Computed values

Formula & System & Theory & Remark & Result \\
\hline
amorphous SiO2 with 4.1 OH per nm² & reaction O-H* + AlMe2(OiPr) → O-AlMe(OiPr)* + CH4 (AlMe2(OiPr) = isopropoxodimethylaluminium) at a full inhibitor layer of bis(dimethylamino)dimethylsilane (bound by SiMe2(NMe2)2 + H* → SiC4H12N* + C2H7N; 2.1 per nm²), less one molecule per cell,, 1.45 nm² cell, gas at 10 Pa & transition-state theory on rev-vdW-DF2//r2SCAN+rVV10 & not checked against measurements; one patch of a glass that a learned potential made; the reference layer relaxed to a lower form; the slab has a lower form; with estimated vibrations & log10 of the site-normalized net reaction rate in s⁻¹ at 150 °C, with competing channels neglected -2.2; log10 of the site-normalized net reaction rate in s⁻¹ at 250 °C, with competing channels neglected -1.5; log10 of the site-normalized net reaction rate in s⁻¹ at 350 °C, with competing channels neglected -1.9 \\
amorphous Al$_{2}$O$_{3}$ with 7.2 OH/nm² & reaction Mo(CO)6 → Mo(CO)5* + CO at a full inhibitor layer of benzotriazole (bound by benzotriazole + OH* → C6H4N3* + H2O; 3.6 per nm²), surface cell area 1.11 nm², p = 10 Pa & transition-state theory on rev-vdW-DF2//r2SCAN+rVV10 & not checked against measurements; from a constrained structure, not a true saddle; one patch of a glass that a learned potential made; the final products' energy is unknown; the slab has a lower form; with estimated vibrations & log10 of the site-normalized net reaction rate in s⁻¹ at 150 °C, with competing channels neglected -68.5; log10 of the site-normalized net reaction rate in s⁻¹ at 250 °C, with competing channels neglected -55.5; log10 of the site-normalized net reaction rate in s⁻¹ at 350 °C, with competing channels neglected -46.6 \\
amorphous HfO$_{2}$ with 6.7 OH/nm² & reaction [C4H9N]H* + HfCp(NMe2)3 → [C4H9N]Hf(C5H5)(NMe2)2* + HNMe2 (HfCp(NMe2)3 = (cyclopentadienyl)tris(dimethylamido)hafnium) at a full inhibitor layer of butylamine (bound by BuNH2 + OH* → C4H10N* + H2O; 4.2 per nm²), surface cell area 1.19 nm², p = 10 Pa & transition-state theory on ωB97M-V//r2SCAN+rVV10 & not checked against measurements; a higher saddle may lie on the way; one patch of a glass that a learned potential made; with estimated vibrations & log10 of the site-normalized net reaction rate in s⁻¹ at 150 °C, with competing channels neglected -30.3; log10 of the site-normalized net reaction rate in s⁻¹ at 250 °C, with competing channels neglected -25.8; log10 of the site-normalized net reaction rate in s⁻¹ at 350 °C, with competing channels neglected -22.8 \\
clean tungsten (110) surface & reaction HfCl4 → HfCl3* + Cl* at a full inhibitor layer of benzotriazole (bound by benzotriazole → C6H5N3*; 2.0 per nm²), less one molecule per cell,, surface cell area 1.48 nm², p = 10 Pa & transition-state theory on rev-vdW-DF2//r2SCAN+rVV10 & not checked against measurements; the product can fall back, so it assumes a further step that takes 1 s; with estimated vibrations & log10 of the site-normalized net reaction rate in s⁻¹ at 150 °C, with competing channels neglected -4.9; log10 of the site-normalized net reaction rate in s⁻¹ at 250 °C, with competing channels neglected -3.9; log10 of the site-normalized net reaction rate in s⁻¹ at 350 °C, with competing channels neglected -3.2 \\
bare Ru(0001) & reaction [C5H7O2]* + CoCp(CO)2 → [C5H7O2]Co(C5H5)(CO)* + CO (CoCp(CO)2 = dicarbonyl(cyclopentadienyl)cobalt) at a full inhibitor layer of acetylacetone (enol) (bound by Hacac → C5H7O2* + ½ H2; 2.5 per nm²), 1.57 nm² cell, gas at 10 Pa & transition-state theory on rev-vdW-DF2//r2SCAN+rVV10 & not checked against measurements; no saddle was found; the products lie above the transition state; with estimated vibrations & log10 of the site-normalized net reaction rate in s⁻¹ at 150 °C, with competing channels neglected -20.5; log10 of the site-normalized net reaction rate in s⁻¹ at 250 °C, with competing channels neglected -16.8; log10 of the site-normalized net reaction rate in s⁻¹ at 350 °C, with competing channels neglected -14.3 \\
bare Mo(110) & reaction nPrCOOH → C4H7O2* + H* (by C-H scission; nPrCOOH = butanoic acid), 1.12 nm² cell, gas at 10 Pa & transition-state theory on optB88-vdW//r2SCAN+rVV10 & r2SCAN+rVV10 missed its lab check on sticking probabilities; assumes that the H is carried off; with estimated vibrations & log10 of the site-normalized net reaction rate in s⁻¹ at 150 °C, with competing channels neglected 4.4; log10 of the site-normalized net reaction rate in s⁻¹ at 250 °C, with competing channels neglected 4.4; log10 of the site-normalized net reaction rate in s⁻¹ at 350 °C, with competing channels neglected 4.4; log10 of the site-normalized net reaction rate in s⁻¹ at 450 °C, with competing channels neglected 4.3 \\
amorphous Si3N4 with 4.3 NH2 and 4.3 NH per nm² & reaction [C2F3O2]* + MoO2Cl2 → Cl* + [C2F3O2]MoO2Cl at a full inhibitor layer of CF3COOH (bound by CF3COOH + NH2* → C2O2F3* + NH3; 3.4 per nm²), 1.16 nm² cell, gas at 10 Pa & transition-state theory on optB88-vdW//r2SCAN+rVV10 & not checked against measurements; its edge-sharing tetrahedra may be unusually reactive; one patch of a glass that a learned potential made; the slab has a lower form; with estimated vibrations & log10 of the site-normalized net reaction rate in s⁻¹ at 250 °C, with competing channels neglected -13.0; log10 of the site-normalized net reaction rate in s⁻¹ at 400 °C, with competing channels neglected -10.2; log10 of the site-normalized net reaction rate in s⁻¹ at 550 °C, with competing channels neglected -8.4 \\
bare TiN(100) & reaction TiCl4 → TiCl3* + Cl* at a full inhibitor layer of bis(dimethylamino)dimethylsilane (bound by SiMe2(NMe2)2 → SiC4H12N* + C2H6N*; 1.1 per nm²), 1.78 nm² cell, gas at 10 Pa & transition-state theory on optB88-vdW//r2SCAN+rVV10 & not checked against measurements; the product can fall back, so it assumes a further step that takes 1 s; with estimated vibrations & log10 of the site-normalized net reaction rate in s⁻¹ at 150 °C, with competing channels neglected 2.0; log10 of the site-normalized net reaction rate in s⁻¹ at 250 °C, with competing channels neglected 1.8; log10 of the site-normalized net reaction rate in s⁻¹ at 350 °C, with competing channels neglected 1.7 \\
hydrogen-passivated Si$_{0.5}$Ge$_{0.5}$(100)-(2×1) surface with a single H on every dimer atom & reaction Si-H* + Ru(tmm)(CO)3 → Si-Ru(CO)3(tmm·H)* (Ru(tmm)(CO)3 = tricarbonyl(trimethylenemethane)ruthenium), surface cell area 1.22 nm², p = 10 Pa & transition-state theory on r2SCAN+rVV10 & this method missed its lab check on sticking probabilities; from a constrained structure, not a true saddle; one random arrangement of the alloy; with estimated vibrations & log10 of the site-normalized net reaction rate in s⁻¹ at 150 °C, with competing channels neglected -17.5; log10 of the site-normalized net reaction rate in s⁻¹ at 250 °C, with competing channels neglected -14.3; log10 of the site-normalized net reaction rate in s⁻¹ at 350 °C, with competing channels neglected -12.1; log10 of the site-normalized net reaction rate in s⁻¹ at 450 °C, with competing channels neglected -10.5 \\
clean copper (111) surface & reaction CoCp2 → C10H9Co* + H* (by C-H scission; CoCp2 = bis(cyclopentadienyl)cobalt), surface cell area 0.88 nm², p = 10 Pa & transition-state theory on r2SCAN+rVV10 & this method missed its lab check on sticking probabilities; assumes that the H is carried off & log10 of the site-normalized net reaction rate in s⁻¹ at 150 °C, with competing channels neglected 0.8; log10 of the site-normalized net reaction rate in s⁻¹ at 250 °C, with competing channels neglected 0.5; log10 of the site-normalized net reaction rate in s⁻¹ at 350 °C, with competing channels neglected 0.2; log10 of the site-normalized net reaction rate in s⁻¹ at 450 °C, with competing channels neglected 0.1 \\